First-principles data

HSE06+D3(BJ) predicts that POFCl2 (P2_1/c, No. 14) (6 GPa) has a lowest zone-center optical phonon frequency (negative if imaginary) of 59.77 cm^-1.